DFT results

According to r2SCAN, Mg5Pd6Si in Cmmm, No. 65 has a ρ of 7.13 g cm⁻³, an energy relative to competing phases of 10 meV atom⁻¹, a cohesive energy per atom of 3.85 eV atom⁻¹ and a DOS at EF of 0.37 per eV per atom. At the r2SCAN+rVV10 level, Sc2Se5O13 in P-1, No. 2 shows a ρ of 4.36 g cm⁻³, an energy relative to competing phases of -15 meV atom⁻¹ and a cohesive energy per atom of 4.57 eV atom⁻¹. According to HSE06, Zn3Ni36VO40 in P-1, No. 2 has a ρ of 6.78 g cm⁻³ and an energy relative to competing phases of 26 meV atom⁻¹. At the PBEsol level, Sc4Te2Se in R-3m, No. 166 shows a ρ of 5.20 g cm⁻³, an energy relative to competing phases of 154 meV atom⁻¹ and a DOS at EF of 0.97 per eV per atom. At the r2SCAN+rVV10 level, PmCl3 in P6_3/mmc, No. 194 shows a ρ of 3.22 g cm⁻³ and an energy relative to competing phases of 195 meV atom⁻¹. In experiments on PmCl3 (hexagonal, P63/m), the density is 4.19 g/cm³ (298 K, X-ray density). According to r2SCAN, ScMoN2 in C2/m, No. 12 has a ρ of 6.69 g cm⁻³, a cohesive energy per atom of 6.17 eV atom⁻¹ and a DOS at EF of 0.136 per eV per atom. At the r2SCAN level, orthorhombic Gd2TiO5 shows a ρ of 6.60 g cm⁻³, an energy relative to competing phases of -33 meV atom⁻¹ and a cohesive energy per atom of 7.03 eV atom⁻¹. According to r2SCANh, LiCuMg28Al2O32 in Cmmm, No. 65 has a ρ of 3.74 g cm⁻³ and an energy relative to competing phases of 36 meV atom⁻¹. According to r2SCAN+rVV10, UAs2 in P4/nmm has a ρ of 9.95 g cm⁻³, an energy relative to competing phases of -60 meV atom⁻¹, a cohesive energy per atom of 4.92 eV atom⁻¹ and a DOS at EF of 0.47 per eV per atom. At the r2SCAN+rVV10 level, Cs2Ge2S5 in C2/c, No. 15 shows a ρ of 3.39 g cm⁻³, an energy relative to competing phases of -43 meV atom⁻¹ and a cohesive energy per atom of 3.74 eV atom⁻¹. At the r2SCAN level, Er2PtS in Cmcm, No. 63 shows a ρ of 11.03 g cm⁻³, an energy relative to competing phases of -2 meV atom⁻¹ and a DOS at EF of 0.39 per eV per atom. According to r2SCAN+U+rVV10, spinel LiCrGeO4 in Imma, No. 74 has a ρ of 4.72 g cm⁻³ and an energy relative to competing phases of -24 meV atom⁻¹. In the lab, LiCrGeO4 (spinel, Fd-3m) shows a density of 4.72 g/cm³ (X-ray density).